| Crystal | Symmetry | System | Method | Result |
|---|---|---|---|---|
| CsCl-type ruthenium monosilicide | - | -1.5% strain applied along the [110] axis | DFT (PBE) | energy relative to the unstrained cell 1.744 meV/atom; uniaxial stress, positive in tension -3.316 GPa |
| fcc copper | - | (001) in-plane biaxial strain of +0.8% | GFN1-xTB (tight binding) | energy relative to the unstrained cell 0.249 meV/atom; mean in-plane stress, positive in tension 0.351 GPa |
| RbS2Y | R-3m | -3% biaxial (0001) strain at constant perpendicular cell length | DFT (PBEsol) | energy relative to the unstrained cell 18.44 meV/atom; mean in-plane stress, positive in tension -3.896 GPa |
| rutile SnO2 | P42/mnm | -3% biaxial strain in the (001) plane, other dimensions held | MACE-MPA-0+D3(BJ) (machine-learned potential) | energy relative to the unstrained cell 29.70 meV/atom; mean in-plane stress, positive in tension -14.13 GPa |
| zinc-blende Si0.5Ge0.5 | - | (001) in-plane biaxial strain of -1% | CHGNet 0.3.0 (machine-learned potential) | energy relative to the unstrained cell 0.419 meV/atom; mean in-plane stress, positive in tension -0.419 GPa |
| cubic magnesium silicide | - | ε = +3% along [001], all other strain components zero | LAK | energy relative to the unstrained cell 7.666 meV/atom; uniaxial stress, positive in tension 3.841 GPa |
| Mg2GeO4 (magnesium orthogermanate) | Fd-3m | (001) in-plane biaxial strain of +2.25% | DFT (PBEsol) | energy relative to the unstrained cell 8.544 meV/atom; mean in-plane stress, positive in tension 6.120 GPa |
| ZnO | F-43m | +2.4% biaxial strain in the (001) plane | Tersoff (force field) | energy relative to the unstrained cell 4.856 meV/atom; mean in-plane stress, positive in tension 2.379 GPa |
| GaAl2N3 | I4/mmm | -0.75% biaxial strain in the (100) plane | DFT (PBE) | energy relative to the unstrained cell 2.020 meV/atom; mean in-plane stress, positive in tension -4.709 GPa |
| HfPtSi | F-43m | -1.2% biaxial strain in the (001) plane | PET-OMat-S (machine-learned potential) | energy relative to the unstrained cell 4.306 meV/atom; mean in-plane stress, positive in tension -3.066 GPa |
| rock-salt niobium carbide | - | (001) in-plane biaxial strain of +1% | MACE-MPA-0 (machine-learned potential) | energy relative to the unstrained cell 5.092 meV/atom; mean in-plane stress, positive in tension 6.967 GPa |
| SnSi3 | P3m1 | -2.4% biaxial strain in the (0001) plane, other dimensions held | r2SCAN meta-GGA | energy relative to the unstrained cell 17.28 meV/atom; mean in-plane stress, positive in tension -5.129 GPa |